Cs3La3Si2I4 [Cc], ε_biax = +1% in the (001) plane / DFT-PBE / volume: 46.6 Å³/atom